Simulation summary

TaCo5Al4 (P4/mmm), at 12 GPa / PET-OMat-S (machine-learned potential) / cell volume per atom 11 Å³ per atom
SrB<sub>2</sub>PbS<sub>6</sub> (R-3, No. 148) / BEEF-vdW / formation energy -0.7 eV per atom
Ba2PdS (R-3m) / PET-OMat-S (machine-learned potential) / cell volume per atom 35 Å³ per atom
BeNa<sub>2</sub>SiTeSe<sub>3</sub> (P1, No. 1) / BEEF-vdW / hole effective mass m<sub>h</sub>* harmonically averaged over directions 0.509 m_0
C<sub>10</sub>H<sub>10</sub>Cl<sub>2</sub>HgN<sub>6</sub>O<sub>2</sub> (P-1, No. 2), at 6 gigapascals / vdW-DF-cx / hole effective mass m<sub>h</sub>* harmonically averaged over directions 1.319 m_0
LuTaO<sub>4</sub> (Cmc2<sub>1</sub>, No. 36) / optPBE-vdW / formation energy -3.4 eV per atom
Mg<sub>3</sub>BeN<sub>2</sub>O (P4/mmm, No. 123) / DFT (PBEsol) / cell volume per atom 10 Å³ per atom
CuNi<sub>3</sub>S<sub>4</sub> (P-43m, No. 215) / HSE06 hybrid DFT / calculated energy band gap 0.0 eV